DFT results

compound; space group; system; method; remark; vacuum work function [eV]
Rh4Pt5Zn; P4/mmm; (110) surface, 3.9 Å film; HSE; -; 5.46
GdPdSb(101̄0) surface; P6₃mc; film thickness 11.8 Å; GGA-PBEsol; -; 4.47
ZrNi₂Si(101̄0) surface; P6₃/mmc; film thickness 10.2 Å; r²SCAN; -; 3.61
CoNiZn₂(110) surface; Fm3̄m; film thickness 6.0 Å; BEEF-vdW; doubtful; 4.83
Fe₂Ir(100) surface; C2/m; film thickness 8.3 Å; HISS; -; 4.11
RuPdAs; F-43m; (110) surface, 10.1 Å film; r²SCAN; -; 4.68
Ti₃Zr₂C₂N₃(100) surface; C2/m; film thickness 9.0 Å; GGA-PBEsol; -; 3.89
YbAu₂Si₂(100) surface; I4/mmm; film thickness 8.5 Å; SG4; -; 4.24
BaIrGa₂(101̄0) surface; P6₃/mmc; film thickness 3.7 Å; GGA-PBEsol; -; 3.35
BaPtAuBiSb(010) surface; P2₁/m; film thickness 9.6 Å; r2SCAN+SOC; -; 3.71
Sc₂Rh₃Ga(101̄0) surface; P3̄m1; film thickness 11.4 Å; vdW-DF2; -; 3.71
CaPb(110) surface; P4/mmm; film thickness 20.1 Å; SOGGA; -; 3.02
TaIr; I41/amd; (001) surface, 10.4 Å film; r²SCAN; -; 4.40
MoCoGa; I4mm; (110) surface, 13.7 Å film; r2SCAN+rVV10; -; 4.58
Nb₃Ru; -; film with its surfaces parallel to the (010) planes, around 9 Å thick, {110} surface in the parent cubic setting, substitutional Mo on the outermost Nb sites; HSE; -; 4.53
Mg₂AuAg(110) surface; Fm3̄m; film thickness 9.2 Å; HSEsol; -; 4.15
V₁₀Mo(100) surface; C2/m; film thickness 10.6 Å; HSE; -; 3.59
Y₂CuGa; -; film with its surfaces parallel to the (110) planes, ~7 Å thick, outermost Ga replaced by Au; GGA-PBEsol; -; 3.41
MgCoO₃(0001) surface; R3̄; film thickness 4.5 Å; r2SCAN+rVV10; doubtful; 3.68
Y2PdSe; R-3m; (11-20) surface, 7.9 Å film; r²SCAN; -; 3.20
ScAuZnIn; F-43m; (110) surface, 4.7 Å film; GGA-PBEsol; -; 4.22
rock-salt ScAs; Fm-3m; (001) surface, 10.8 Å film; DFT-LDA; -; 4.56
HfNb₂CN₂(110) surface; I4mm; film thickness 4.4 Å; GGA-PBEsol; -; 2.99
Rh₂AgGa₂(100) surface; P4/mbm; film thickness 14.2 Å; r²SCAN; -; 4.47